First-principles data

platinum triiodide (PtI3) in C2/c
functional: r2SCAN+rVV10
pressure coefficient of the band gap dE_g/dP: 3.0 meV/GPa
theoretical volume deformation potential of the band gap aV: -0.06 eV
theoretical direct-gap volume deformation potential aV: -0.06 eV
B: 21.3 GPa

MoO(SO4) in P-1
functional: r2SCAN+U
pressure coefficient of the band gap dE_g/dP: -30.4 meV/GPa
theoretical volume deformation potential of the band gap aV: 1.39 eV
theoretical direct-gap volume deformation potential aV: 1.39 eV
fractional change in magnetic moment per fractional change in volume: 0.00
B: 45.6 GPa

BaSr3Zr4O12 in Pm
functional: DFT (r2SCAN)
pressure coefficient of the band gap dE_g/dP: 19.2 meV/GPa
theoretical volume deformation potential of the band gap aV: -3.03 eV
B: 158 GPa

yttrium carbonate fluoride (Y(CO3)F) in P-62m
functional: DFT (r2SCAN)
pressure coefficient of the band gap dE_g/dP: 20.7 meV/GPa
theoretical volume deformation potential of the band gap aV: -2.71 eV
theoretical direct-gap volume deformation potential aV: -2.07 eV
B: 131 GPa

C12H14N2S6 in P-1
functional: r2SCAN+rVV10
pressure coefficient of the band gap dE_g/dP: -95.9 meV/GPa
theoretical volume deformation potential of the band gap aV: 1.15 eV
theoretical direct-gap volume deformation potential aV: 0.60 eV
B: 12.0 GPa

Lu3Y13O24 in P1
functional: DFT (r2SCAN)
pressure coefficient of the band gap dE_g/dP: 17.1 meV/GPa
theoretical volume deformation potential of the band gap aV: -2.59 eV
theoretical direct-gap volume deformation potential aV: -2.59 eV
B: 151 GPa

CaAu2SnSe4 in I222
functional: r2SCAN+rVV10
pressure coefficient of the band gap dE_g/dP: -172 meV/GPa
theoretical volume deformation potential of the band gap aV: 4.30 eV
theoretical direct-gap volume deformation potential aV: 4.29 eV
B: 25.0 GPa

Ni2Co3Te3O16 in Cm
functional: r2SCAN+U
pressure coefficient of the band gap dE_g/dP: 12.3 meV/GPa
theoretical volume deformation potential of the band gap aV: -1.26 eV
theoretical direct-gap volume deformation potential aV: -1.16 eV
fractional change in magnetic moment per fractional change in volume: 0.44
B: 102 GPa

BaSnNb2O8 in C2/m
functional: DFT (r2SCAN)
pressure coefficient of the band gap dE_g/dP: 9.9 meV/GPa
theoretical volume deformation potential of the band gap aV: -0.30 eV
B: 30.2 GPa

AgNi(SO4)2 in P-1
functional: r2SCAN+U
pressure coefficient of the band gap dE_g/dP: 12.1 meV/GPa
theoretical volume deformation potential of the band gap aV: -0.28 eV
theoretical direct-gap volume deformation potential aV: -0.39 eV
fractional change in magnetic moment per fractional change in volume: -0.37
B: 23.2 GPa

CaCu2F12 in P-4m2
functional: r2SCAN+rVV10
pressure coefficient of the band gap dE_g/dP: -94.4 meV/GPa
theoretical volume deformation potential of the band gap aV: 2.37 eV
theoretical direct-gap volume deformation potential aV: 2.37 eV
B: 25.1 GPa

Hf2TiS6 in C2/m
functional: r2SCAN+rVV10
pressure coefficient of the band gap dE_g/dP: -133 meV/GPa
theoretical volume deformation potential of the band gap aV: 4.05 eV
theoretical direct-gap volume deformation potential aV: 4.07 eV
B: 30.5 GPa

Tb2Ru2O7 in Fd-3m
functional: DFT (r2SCAN)
remark: 4f levels left out; 4f moments left out
pressure coefficient of the band gap dE_g/dP: -3.5 meV/GPa
theoretical volume deformation potential of the band gap aV: 0.74 eV
theoretical direct-gap volume deformation potential aV: 0.74 eV
fractional change in magnetic moment per fractional change in volume: 0.41
B: 212 GPa

Rb2Sc2PaS6 in C2/m
functional: r2SCAN+rVV10
pressure coefficient of the band gap dE_g/dP: -68.3 meV/GPa
theoretical volume deformation potential of the band gap aV: 2.73 eV
theoretical direct-gap volume deformation potential aV: 2.29 eV
fractional change in magnetic moment per fractional change in volume: 0.19
B: 40.0 GPa

palmierite-type barium orthovanadate
functional: DFT (r2SCAN)
pressure coefficient of the band gap dE_g/dP: 16.8 meV/GPa
theoretical volume deformation potential of the band gap aV: -1.31 eV
theoretical direct-gap volume deformation potential aV: -1.28 eV
B: 77.9 GPa

Ca3ZrSi2O9 in P21/c
functional: DFT (r2SCAN)
pressure coefficient of the band gap dE_g/dP: 23.5 meV/GPa
theoretical volume deformation potential of the band gap aV: -2.66 eV
theoretical direct-gap volume deformation potential aV: -1.94 eV
B: 113 GPa